Computed values

Formula, Space group, System, Theory, Remark, Result
Ga₂O₃ with an amorphous structure, -, "O atom (bonded to 3 Ga; 3.90 Å from the defect) at an O vacancy (charge +2; the missing O was bonded to 3 Ga; nearest metals Ga at 1.6 Å, Ga at 2.0 Å, Ga at 2.1 Å, Ga at 3.6 Å and Ga at 3.6 Å)", r2SCAN, "not checked against measurements; a learned potential made the glass; includes a lasting rearrangement of the glass; without the cell's charged background, about 0.2 eV higher per unit of positive charge; with the core hole its sign may differ", initial-state chemical shift of the O 1s binding energy from its mean in the defect-free film -0.22 eV; defect-induced initial-state shift in the O 1s binding energy of the same atom 0.25 eV
HfZrO4, Pc, "Sc on Hf's site next to Sr on Hf's site, polar orthorhombic phase, Hf and Zr in alternate (001) planes, charge 0, spin 1/2, about C1 symmetry", HSE06, "a lower, rearranged state exists", summed spin population Σρ(Hf) -0.02 electrons; summed spin population Σρ(O) 1.00 electrons; summed spin population Σρ(Sc) 0.00 electrons; summed spin population Σρ(Sr) 0.02 electrons; summed spin population Σρ(Zr) -0.01 electrons
zinc-blende GaAs, F-43m, "Be on Ga's site next to a vacancy of As, charge -1, spin 1/2, about Cs symmetry", HSE06, this charge is never the stable one, summed spin population Σρ(As) 0.33 electrons; summed spin population Σρ(Be) 0.00 electrons; summed spin population Σρ(Ga) 0.66 electrons
"SiOCN (amorphous, 11 at% H, model formula Si₄₀O₄₀N₁₈C₁₀H₁₄)", -, "reaction Si-C + HBr → Si-Br + H-C of one molecule with one Si-C bond, one typical scissile bond of 1.86 Å, first coordination shell of the attacked Si: 2 O, 1 N, 1 C, of the leaving C: 2 H, 2 Si at 109°, 110° and 112° from the bond", PBE0-D3(BJ) on r2SCAN+rVV10 geometries, "barely checked against measurements; the glass is a bond-switching model; probably about 0.2 eV too low, to judge by coupled cluster on molecules; the highest of 2 saddles; a higher saddle may lie on the way", ΔE‡ (relative to the separated gas molecule and glass) 1.46 eV; activation energy relative to the molecule's lowest-energy state next to the bond 2.10 eV
Co_Ru substitutional defect at the Σ7 (321)[-111] symmetric tilt GB in RuAl (CsCl type), -, "lowest-energy site, one solute atom per 1.00 nm²", r2SCAN, -, smallest Co-Al spacing around the Co solute 2.45 Å; smallest Co-Ru spacing around the Co solute 2.57 Å; q_Bader of the Co solute -1.27 e; Hirshfeld-partitioned magnetic moment of solute Co 1.31 μ_B; Voronoi polyhedral volume of the Co solute atom 12.5 Å3
α-cristobalite SiO2(101) with 4.9 single silanols per nm², -, "band of the Si-O stretch of OH bonded to Si (2 modes per cell) at the reacting site before the step Hf-O-H* + GaMe3 → Hf-O-GaMe2* + CH4 (earlier: HfCl4 binds at O-H and loses Cl as HCl, then H2O replaces the grafted group's Cl with OH, releasing HCl (three times)), 1.6 nm² cell", rev-vdW-DF2, not checked against measurements, "integrated IR absorption intensity per cell, polarised along the surface normal 100 km/mol"
monoclinic (P21/c) ZrO2 with La on 6.25% of the cation sites and Cl on 3.12% of the anion sites, -, "stress-free, one quasi-random Zr30La2O62Cl2 cell", PBEsol, not checked against measurements, mean high-frequency relative permittivity 5.37
In-Ga-O in the amorphous phase (In:Ga at. ratio 2:1), -, "O atom (bonded to 3 In and 1 Ga; 2.65 Å from the defect) at an O vacancy holding one H (charge -1; as H on metal; the missing O was bonded to 2 In and 1 Ga; nearest metals In at 1.6 Å, Ga at 1.8 Å, In at 2.2 Å, In at 3.5 Å and In at 3.5 Å)", r2SCAN, "such values missed their lab check; a learned potential made the glass; it may ionize in a larger cell; metals trap two of the electrons, and in HSE06 such forms are almost never as stable as charge +1", ¹⁷O C_Q 2.21 MHz; asymmetry η_Q of the quadrupole coupling tensor 0.77
the reaction Al(N(CH3)2)2(Me-amd)* → Al(N(CH3)2)2* + Me-amd* on Al-terminated Ni2Al3(10-11), -, "Me-amd: N,N'-dimethylacetamidinate", harmonic transition-state theory on optB88-vdW//rev-vdW-DF2, "the same calculation in rev-vdW-DF2 missed its lab check on barriers; the barrier may be far too high, as the path may not begin at the reactant's lowest pose; no saddle, as the path falls straight to the products", "log10 of the forward rate constant in s⁻¹ at 200 °C 8.2; log10 of the forward rate constant in s⁻¹ at 300 °C 9.1; log10 of the forward rate constant in s⁻¹ at 400 °C 9.8; log10(k_rev/s⁻¹) at 300 °C, per site at unit coverages 5.5; log10 of the reactive sticking coefficient at 300 °C 0.0"
"hydroxylated wurtzite ZnO(10-10), with 3.0 terminal OH, 3.0 bridging OH and 3.0 H2O per nm²", -, "surface O atom (bonded to H and Zn, and to Zr of the adsorbate; accepting an H bond from O; 0.1 Å above the adsorbate-free surface's top heavy atom) beside the adsorbed product of the step O-H* + Zr(NMe2)4 → O-Zr(NMe2)3* + HNMe2, coverage 0.75 per nm²", r2SCAN+rVV10, the product may have lower forms, "bond distance R(O–H) 0.97 Å; bond distance R(O–Zn) 1.96 Å; oxygen–zirconium bond distance to the adsorbate 2.23 Å; length of the hydrogen bond accepted from oxygen, measured between H and the acceptor 1.97 Å"
"OH* on PF₃-precovered Rh(111), 3.0 PF₃ nm⁻²", -, surface cell area 1.01 nm², rev-vdW-DF2, -, nearest-neighbour O_ads–Rh_surf distance 2.13 Å; internal O-H bond length of the adsorbate 0.97 Å
"amorphous Si₂₈B₆P₄O₇₅ (BPSG, 3 B : 2 P : 14 Si)", -, "reaction B-O + HBr → B-Br + H-O of one molecule with one B-O bond, at a representative 1.36 Å B–O bond, attacked B coordinated by 3 O, leaving O by 1 B and 1 Si, B–O–Si angle 137°", transition-state theory on r2SCAN+rVV10, not checked against measurements; the glass is a bond-switching model; may be several orders of magnitude too high; the attacked bond doesn't fully break; no tunnelling or back reaction, "intrinsic rate constant at 25 °C with the molecule in place at the bond (log10 of the value in s⁻¹) -3.9; log₁₀ k_eff (effective rate per bond in s⁻¹, equilibrium with 1 bar gas, 25 °C) -14.6"
hydroxylated rutile SnO₂(110) with terminal OH at 4.7 nm⁻² and bridging OH at 4.7 nm⁻², -, "reaction O-H* + O-GaEt2* → (O)2GaEt* + C2H6 (later ligand exchange; following O-H* + GaEt3 → O-GaEt2* + C2H6; the grafted Ga is bonded to one O and one OH of the surface), 1.29 nm² surface cell", RPBE//r2SCAN+rVV10, r2SCAN+rVV10 missed its lab check on barriers; a lower path may exist; other bonds change too; sensitive to the slab's thickness, E_a 1.08 eV; reverse barrier height with respect to the products in their adsorbed state 0.80 eV
In-Zn-O in the amorphous phase (In:Zn at. ratio 2:1), -, hydroxyl's O at an O vacancy holding two H (charge +2), HSE06 ΔSCF on r2SCAN geometries, "a learned potential made the glass; without the cell's charged background, about 0.2 eV higher per unit of positive charge; some sites include a lasting rearrangement of the glass", "O 1s core-level shift (CLS) averaged over 8 sites and referenced to the mean O binding energy in the defect-free film 1.52 eV; ΔBE(O 1s) relative to the O mean in the defect-free film (min of 8 sites) 1.16 eV; highest O 1s core-level shift among 8 sites, relative to the mean O 1s binding energy of the defect-free film 2.08 eV"
α-Al₂O₃, -, "Y–vacancy defect pair (Y_Al–Vac_Al), lowest formation energy configuration for each q", HSE06, not checked against measurements, "min eig(P_ij), elastic dipole tensor, q = -1, E_F − E_VBM = 0 (positive for expansion) 16.0 eV; second-largest principal value of the elastic dipole tensor P_ij at q = -1 with the Fermi level at the valence band edge (positive sign for expansion) 27.3 eV; P_max(q = -1, E_F = E_VBM), largest eigenvalue of the elastic dipole tensor (positive = expansion) 34.5 eV"
BN, F-43m, "Be–H defect pair (Be_B–Hᵢ), charge 0, Cs symmetry, local vibrational mode: the highest of 2, mainly a stretch of N-H", r2SCAN, "rough, as the stretch pulls hard on its neighbours", harmonic frequency shift on replacing the defect's hydrogen with deuterium -889.5 1/cm; harmonic frequency ratio r = ω(H)/ω(D) for deuterium substitution of the defect's hydrogen 1.368; ν_harm(¹⁵N) − ν_harm(¹⁴N) for substitution of one N at a distance of 1.02 Å from the defect H -6.5 1/cm